Calculated properties

TaNbIn [I4mm] by PBEsol → formation energy per atom 0.0 eV/atom
orthorhombic Ru3TiSc2Si3 [#38] by r²SCAN → formation energy per atom -1.0 eV/atom
tetragonal AuBa4LiC2O10 [#121] by PBEsol → formation energy per atom -2.2 eV/atom
monoclinic Tl2Rb3KI6 [#5] by PBEsol → formation energy per atom -1.3 eV/atom
tetragonal ordered Zr2In0.5Ga0.5 [#97] by SCAN (remark: doubtful: it includes the strain energy of another functional's geometry) → formation energy per atom -0.4 eV/atom
BaCo2Si2 [I4/mmm] by TM → formation energy per atom -0.5 eV/atom
tetragonal CdNa2GeS4 [#82] by MACE-MPA-0 (machine-learned potential) → formation energy per atom -0.8 eV/atom
orthorhombic Cd2BaF6 [#71] by r²SCAN → formation energy per atom -3.0 eV/atom
orthorhombic ordered MoS1.5Se0.5 [#44] by optB88-vdW (remark: doubtful: it includes the strain energy of another functional's geometry) → formation energy per atom -0.8 eV/atom
tetragonal Zn2NbTi3 [#123] by HSE06 → formation energy per atom -0.1 eV/atom
monoclinic GaAlRh4Si4 [#12] by r2SCAN+rVV10 (remark: doubtful: it includes the strain energy of another functional's geometry) → formation energy per atom -0.7 eV/atom
cubic CdMnIn2F6 [#225] by PBEsol (remark: not the ground state) → formation energy per atom -1.9 eV/atom
cubic Co4AlTi3 [#229] by PET-OMat-S (machine-learned potential) → formation energy per atom -0.5 eV/atom
rhombohedral AlIn2Y2N5 [#166] by r2SCAN+rVV10 → formation energy per atom -1.0 eV/atom
orthorhombic Cu2BaSi [#59] by SevenNet-l3i5 (machine-learned potential) → formation energy per atom -0.3 eV/atom
monoclinic K4HCl2Br [#10] by PBEsol → formation energy per atom -1.5 eV/atom
monoclinic Tl2KRbBr4 [#10] by PBEsol → formation energy per atom -1.4 eV/atom
monoclinic Ga2BAlN3As [#6] by r²SCAN → formation energy per atom -0.6 eV/atom
TiNbSnC [P63mc] by r2SCAN+SOC → formation energy per atom -0.7 eV/atom
tetragonal Ti2TaScP2 [#107] by HSE06 (remark: doubtful: it includes the strain energy of another functional's geometry) → formation energy per atom -1.1 eV/atom
monoclinic HfHgLaP3 [#11] by MACE-MPA-0 (machine-learned potential) → formation energy per atom -0.8 eV/atom
tetragonal PtTa [#123] by SevenNet-l3i5 (machine-learned potential) → formation energy per atom -0.6 eV/atom
Y2PdZnO6 [R-3] by WC → formation energy per atom -2.2 eV/atom
HfAuAl [F-43m] by rSCAN → formation energy per atom -0.6 eV/atom